Simulation summary

[rev-vdW-DF2] bare Cu(111), ordered monolayer of the thiol C10H5F17S (R-SH → RS* + ½ H2, R = 1H,1H,2H,2H-perfluorodecyl), 3.64 molecules per nm², 2 per cell (remark: not checked against measurements): work function of the uncoated surface = 5.05 eV